Computed values

tetragonal Fr$_{2}$NbSeI$_{5}$ in I4mm by revM06 => calculated E$_{g}$^dir 3.256 eV
scheelite SrWO$_{4}$ in I4$_{1}$/a by r2SCAN => calculated E$_{g}$^dir 4.967 eV
rhombohedral GaAl$_{2}$BN$_{4}$ in R3m by HSE06 => calculated E$_{g}$^dir 4.652 eV
Cd3Zn3S2Se4 in Cm by HSE06 => calculated E$_{g}$^dir 2.032 eV
ZnSiP2 in Pna21 by HSE06 => calculated E$_{g}$^dir 2.235 eV; vs experimental value: ZnSiP2 (I-42d): smallest direct gap = 2.96 eV (298 K)
trigonal SrCaNCl in P$\bar{3}$m1 by HSE06 => calculated E$_{g}$^dir 3.146 eV
rhombohedral CdZn$_{4}$Se$_{4}$Te in R3m, under biaxial strain of -0.8% in the (11$\bar{2}$0) plane by M08-HX => calculated E$_{g}$^dir 3.204 eV
rhombohedral MoS$_{2}$, under biaxial strain of -2.4% in the (0001) plane, other dimensions fixed by LDA => calculated E$_{g}$^dir 2.001 eV
orthorhombic Mn$_{2}$SnS$_{4}$ in Cmmm, under +0.75% shear between [010] and [100] by OFR2 => calculated E$_{g}$^dir 0.857 eV
monoclinic TlGaSSe in C2/m by optB86b-vdW => calculated E$_{g}$^dir 0.758 eV
rhombohedral ScGaN$_{2}$ in R$\bar{3}$m, -2% uniaxial strain parallel to [0001] by r2SCAN+rVV10 => calculated E$_{g}$^dir 3.361 eV
tetragonal NaBaSF in P4/nmm, +2.4% uniaxial strain parallel to [001] by HSE06 => calculated E$_{g}$^dir 4.274 eV